Task: estimate the PBEsol result for CoFe7 (space group I4/mmm, no. 139).
Answer: length of lattice vector a 3.951 Å and lattice parameter c 11.21 Å

Q: What does r2SCAN give for Mo5Ta4 (space group Fmmm, no. 69)?
A: The formation energy from the elements is -0.1 eV atom⁻¹.

Task: estimate the B1WC result for O6Pb3Sn (space group R-3, no. 148).
Answer: theoretical widest gap in the density of states around EF 1.771 eV and theoretical energy gap between occupied and unoccupied states 1.771 eV

Q: What does r2SCAN give for Bi substituting for Pb (site 4 of 4) in MgPb4S2Se3 (space group Cm) (1 in 12)?
A: The substitutional energy is 1.4 eV.

Task: estimate the OFR2 result for BiMgRb (space group P4/nmm, no. 129).
Answer: volume per atom 35 Å³ per atom

Q: What does vdW-DF-cx give for a (001)-oriented surface of FeNiPt (space group C2, no. 5) (10.6 Å thick film)?
A: The density of states within about 0.2 eV of the Fermi energy is 0.958 states/eV per atom, the spin polarization near EF is -54.61 % and the maximum spin magnetic moment on a single atom is 3.122 μ_B.

Task: estimate the HSE06+D3 result for an ultrathin sheet of BrPoRh (space group C2/m, no. 12) (2-layer stack).
Answer: theoretical energy gap 1.7 eV

Task: estimate the r2SCAN result for a nitrogen-for-oxygen substitution in BaKO6Ta2 (space group I4/mmm, no. 139) (1 in every 18 substituted).
Answer: length of lattice vector a 5.723 Å, lattice parameter c 8.085 Å, average nearest-neighbor distance at the 2-coordinate dopant site 1.958 Å and per-atom volume change ΔV/V0 0.231 %